First-principles data

| Formula | Symmetry | Case | Theory | Remark | Highest optical phonon frequency at Γ [cm^-1] |
|---|---|---|---|---|---|
| Cu2Ti3 | No. 139 | under 8 GPa | EAM (force field) | without LO-TO splitting | 320 |
| HgZn2AgMg2 | No. 12 | - | r²SCAN | without LO-TO splitting | 252 |
| NiCuGe3O8 | No. 8 | ε_biax = -0.75% in the (100) plane | HSE06 | without LO-TO splitting | 770 |
| FePdOTe | No. 129 | under 1.5 GPa | PBEsol | without LO-TO splitting | 571 |